r2SCAN+rVV10 gives Zn substituting for Ta in D022 TaAl3 [I4/mmm] (1 in 9) a density of states N(E) averaged over approximately E_F ± 0.4 eV of 0.214 states/eV per atom.
HISS gives La2RhPdGe4 [Pm] a density of states N(E) averaged over approximately E_F ± 0.4 eV of 0.353 states/eV per atom.
SCAN+rVV10 gives Pb incorporated on the Al sublattice (Pb_Al) in Cu2ZnAlSe4 [I-42m] (1 out of 4) a density of states N(E) averaged over approximately E_F ± 0.4 eV of 0.454 states/eV per atom.
AM05 gives Rh incorporated on the Ti sublattice (Rh_Ti) in C54 TiSi2 (25% Rh substitution) a density of states N(E) averaged over approximately E_F ± 0.4 eV of 0.395 states/eV per atom.
HSE06 predicts that Nb incorporated on the Ti sublattice (Nb_Ti) in ZrTi2N [Cmmm] (1 out of 18) has a density of states N(E) averaged over approximately E_F ± 0.4 eV of 0.340 states/eV per atom.
r2SCAN predicts that Y6AsSe5 [C2/m] has a density of states N(E) averaged over approximately E_F ± 0.4 eV of 0.437 states/eV per atom.
HSE06 gives Mg4La3Sc [P4/mmm] a density of states N(E) averaged over approximately E_F ± 0.4 eV of 0.832 states/eV per atom.
MS-B86bl predicts that AlB2-type VB2 [P6/mmm] has a density of states N(E) averaged over approximately E_F ± 0.4 eV of 0.380 states/eV per atom.
HSE06 gives neutral interstitial B (B_i) in Hf5Ta2C7 [P-1] (calculated in a cell of 28 atoms) a density of states N(E) averaged over approximately E_F ± 0.4 eV of 0.185 states/eV per atom.
MVS predicts that Hf3NiGe2 [Pnma] has a density of states N(E) averaged over approximately E_F ± 0.4 eV of 0.481 states/eV per atom.
MS-B86bl gives TiNi5Si [P4/mmm] a density of states N(E) averaged over approximately E_F ± 0.4 eV of 0.350 states/eV per atom.
HISS predicts that a neutral O vacancy (site 2 of 2) in SrNb5O8 [P4/m] (28-atom cell) has a density of states N(E) averaged over approximately E_F ± 0.4 eV of 0.128 states/eV per atom.
r2SCAN predicts that Hf3ZrPd2 [P4mm] has a density of states N(E) averaged over approximately E_F ± 0.4 eV of 0.639 states/eV per atom.
GFN1-xTB (tight binding) gives a neutral Pt-on-S antisite defect (Pt_S) (next to 3 Nb) in PtNb2S4Se2 [C2/m] (calculated in a cell of 27 atoms) a density of states N(E) averaged over approximately E_F ± 0.4 eV of 0.513 states/eV per atom.
r2SCAN+SOC predicts that a neutral Sc vacancy (V_Sc) in Ba2ScPbO6 [Fm-3m] (calculated in a cell of 40 atoms) (remark: doubtful: the average over energy may be far from the value at the Fermi level itself, and can even change the other way) has a density of states N(E) averaged over approximately E_F ± 0.4 eV of 0.848 states/eV per atom.
PBEsol predicts that Ni incorporated on the Al sublattice (Ni_Al) (next to 8 Al and 4 Ti) in TiAl2 [I41/amd] (1 out of 16) has a density of states N(E) averaged over approximately E_F ± 0.4 eV of 0.498 states/eV per atom.
vdW-DF3-opt1 predicts that Au incorporated on the Pd sublattice (Au_Pd) in SrCa2YPd [P2/m] (1 out of 6) has a density of states N(E) averaged over approximately E_F ± 0.4 eV of 0.946 states/eV per atom.
HSE12s gives Se substituting for Te (4-fold site) in Hf3PTe3 [P21/m] (1 in 12) a density of states N(E) averaged over approximately E_F ± 0.4 eV of 0.293 states/eV per atom.
HSE06 gives a neutral C vacancy (V_C) (next to 6 Hf) in Hf5ZrC3N3 [Amm2] (calculated in a cell of 24 atoms) a density of states N(E) averaged over approximately E_F ± 0.4 eV of 0.217 states/eV per atom.
HSE06 predicts that a neutral Fe vacancy (V_Fe) in Fe3PtNi4 [R-3m] (calculated in a cell of 32 atoms) (remark: doubtful: the cells may be in different spin or electronic states, so their differences needn't come from the stated change) has a density of states N(E) averaged over approximately E_F ± 0.4 eV of 0.247 states/eV per atom, a spin polarization P close to the Fermi level of -29.02 %, a total spin moment per cell of 50.41 μB and a maximum local spin moment of 3.389 μB.
r2SCAN+SOC gives a neutral Rh-on-V antisite (site 2 of 4) in V15Rh [Pm-3m] (32-atom cell) a density of states N(E) averaged over approximately E_F ± 0.4 eV of 1.232 states/eV per atom.
HSE06 gives a neutral Sc-on-Se antisite defect (Sc_Se) in YScSe2 [P-3m1] (calculated in a cell of 36 atoms) a density of states N(E) averaged over approximately E_F ± 0.4 eV of 0.525 states/eV per atom.
r2SCAN gives Pu4Se3S [Pm-3m] a density of states N(E) averaged over approximately E_F ± 0.4 eV of 1.192 states/eV per atom, a spin polarization P close to the Fermi level of 79.60 %, a G_H of 41.17 GPa, a Young's modulus E in the Hill approximation of 101.5 GPa, a highest phonon frequency at q = 0 for the cell used in the calculation of 203.2 cm-1 and a maximum local spin moment of 5.191 μB.
LDA predicts that Si incorporated on the C sublattice (Si_C) (site 2 of 2) in TiMoC2 [R3m] (12.5% Si substitution) has a density of states N(E) averaged over approximately E_F ± 0.4 eV of 0.185 states/eV per atom.